crystal; space group; case; method; remark; result
tetragonal Ir6RuV; P4/mmm, No. 123; neutral antisite vanadium on the ruthenium sublattice, 32-atom simulation cell, with respect to the elemental phases; DFT-PBEsol; -; E_f -1.92 eV
(110)-oriented tetragonal Rh3W2Zn surface; P4/mmm, No. 123; 7.8 Å thin film; DFT-HSE06; doubtful: it includes the strain energy of another functional's geometry; E_surf 2.83 J/m^2
titanite-type CaGe2O5; C2/c; -; DFT-r2SCAN; -; "lattice parameter a 6.558 angstrom; lattice parameter b 8.787 angstrom; unit-cell parameter c 6.887 angstrom"
trigonal As6Cd6Ra2Sr; P-31m, No. 162; -; PET-MAD-S 1.6 (machine-learned potential); -; cell volume per atom 28.1 Å³/atom
tetragonal Al3NiTi12; P4/mmm, No. 123; -; DFT-HSE06; -; density of electronic states g(E) within roughly 0.4 eV on either side of the Fermi level 0.849 states/eV per atom
tetragonal NbPd3Zn2; P4/mmm, No. 123; -; DFT-PBEsol; -; lowest zone-centre optic mode frequency (negative when imaginary) 87.38 1/cm
Au3Cu4InSn8; P3m1; neutral Cu vacancy (site 2 of 4), 48-atom cell, from the pure elements; DFT-r2SCAN; -; E_f 0.39 eV
V2W; -; (10-10) film, about 11 Å thick ({211} on the underlying cubic axes), with Cr for the outermost V; DFT-PBEsol; -; "mean distance to the closest neighbouring atom 2.410 angstrom; out-of-plane distance between the outermost atoms 9.184 angstrom; substituent–host nearest-neighbor distance in the film 2.219 angstrom"
monoclinic Ag5MgPd6; C2/m, No. 12; neutral V_Ag center (site 1 of 3), 36-atom simulation cell, with respect to the elemental phases; r2SCAN+D3(BJ); -; E_f 1.64 eV
hexagonal Sc5Si3; P63/mcm, No. 193; Mg_Sc center (15-fold site), 1 of 20 replaced; DFT-HSE06; -; density of electronic states g(E) within roughly 0.4 eV on either side of the Fermi level 0.416 states/eV per atom
tetragonal Fe6Ni4PdPt; P4mm, No. 99; Cu_Ni center (site 3 of 4), with 25% copper; DFT (LDA); -; "density of electronic states g(E) within roughly 0.4 eV on either side of the Fermi level 0.951 states/eV per atom; degree of spin polarisation around EF -35.43 %; M_tot per cell 17.89 μ_B; largest atomic spin magnetic moment 2.587 μ_B"
triclinic MoSe8Ta2W; P1, No. 1; neutral W_Se center (site 5 of 8), 24-atom supercell; DFT-r2SCAN; -; density of electronic states g(E) within roughly 0.4 eV on either side of the Fermi level 0.298 states/eV per atom
orthorhombic CdPb3SSe3; Imm2, No. 44; nanosheet, thickness of 2 layers; optB88-vdW; doubtful; electron affinity χ 3.79 eV
In2Ga2P3As; Cm; -; DFT-HSE06; -; calculated energy band gap 1.25 eV
Ba2SnP2; P21/c; -; DFT-PBEsol; -; cell volume per atom 30.7 Å³/atom
NaPdTl2F6; I4/mmm; -; DFT-r2SCAN; -; "lattice parameter a 5.947 angstrom; unit-cell parameter c 8.847 angstrom"
MgPt3O6; Cmmm; Be substituting for Mg, 1 in 4; DFT-PBEsol; -; ΔE_sub 2.15 eV
orthorhombic Ge4La3Pd2Pt2; Immm, No. 71; neutral Pt_Ge center (3-fold site), 33-atom simulation cell, with respect to the elemental phases; DFT-r2SCAN; -; E_f 0.08 eV
RbBrF6; R-3m; -; DFT-r2SCAN; doubtful; electron band mass 2.73 m0
ZnO; Pnma; (100) surface, 8.5 Å film; DFT (LDA); doubtful: it includes the strain energy of another functional's geometry; E_surf 0.79 J/m^2
monoclinic GeHfNa2Se4; P2/m, No. 10; Al_Ge center, 1 of 4 replaced; DFT-r2SCAN; -; "lattice parameter a 6.885 angstrom; lattice parameter b 3.887 angstrom; unit-cell parameter c 7.194 angstrom; doped-site bond distance d_avg, averaged over the 6 nearest neighbours 2.608 angstrom; change in cell volume per atom -1.803 %"
cubic Co4NbRu; F-43m, No. 216; -; DFT-PBEsol; -; "density of electronic states g(E) within roughly 0.4 eV on either side of the Fermi level 1.327 states/eV per atom; degree of spin polarisation around EF -37.56 %; largest atomic spin magnetic moment 1.406 μ_B"
Hf2WTiO8; Imm2; -; DFT-HSE06; -; calculated energy band gap 0.00 eV
orthorhombic AgGaSTe; I212121, No. 24; -; DFT-r2SCAN; -; cell volume per atom 25.7 Å³/atom